Calculated properties

When ZrSnSe2Te2 (space group P-3m1) is calculated with HSE06+D3(BJ), the density of states N(E) averaged over approximately EF ± 0.2 eV is 0.162 states/eV per atom. When Zr3ReAl3Si2 (space group P-62m) ([0001] axis strained uniaxially by +1%) is calculated with r2SCAN+SOC, the density of states N(E) averaged over approximately EF ± 0.2 eV is 0.508 states/eV per atom. When TiO3 (space group Cmcm) is calculated with GFN1-xTB (tight binding), the hole eff. mass (directional harmonic avg.) is 1.576 m_e. When PbTe (space group Pm-3m) is calculated with r²SCAN, the lattice parameter along the a axis is 3.988 Å, the volumetric mass density is 8.767 g/cm^3, the mean distance to the closest neighbouring atom is 3.454 Å, the minimum first-shell coordination distance d_min of Te is 3.454 Å and the maximum first-shell bond length around tellurium is 3.454 Å. Experimentally, PbTe (altaite, Fm-3m) has a density of 8.16 g/cm³ (293 K). We ran HSE06 on beta-NaFeO2-type MgSiN2 ([001] axis strained uniaxially by +0.8%) and found that its maximum first-shell bond length around nitrogen is 1.754 Å and its ⟨ε⊥⟩ is -0.162 %. When C16H28CuN2O2 (space group C2/c) (-2.25% biaxial strain in (100), no Poisson relaxation) is calculated with rVV10 (remark: doubtful), the hole eff. mass (directional harmonic avg.) is 5.204 m_e. When SrMg4O5 (space group C2/m) is calculated with PBEsol, the computed lowest direct band-gap energy E_dir is 3.442 eV. When Sc4Si2N (space group I4/mmm) is calculated with PET-OMat-S (machine-learned potential), the elastic tensor component C44 is 42.75 GPa, the Voigt-Reuss-Hill Poisson ratio ν_VRH is 0.245, the speed of sound (longitudinal, polycrystalline) is 7.374 km s⁻¹, the shear sound speed (polycrystalline) is 4.285 km s⁻¹ and the Debye temperature (elastic) is 538.4 K.